Calculated properties

GLLB-SC gives cubic lead titanate (under an applied pressure of 12 GPa) an effective mass of electrons of 0.82 m_e.
PW91 predicts that rhombohedral perovskite BiAlO3 (remark: doubtful: it includes the strain energy of another functional's geometry) has an E_f of -2.08 eV atom⁻¹.
PBE+D3 gives hexagonal AlBNAs (P-6m2) (remark: doubtful) an orientationally averaged effective hole mass (harmonic average) of 1.042 m_e.
PBEsol gives Ba2YNbO6 (Fm-3m) (-1.5% uniaxial strain along [111]) a lowest optical phonon frequency at Γ (imaginary shown as negative) of -109.4 cm-1.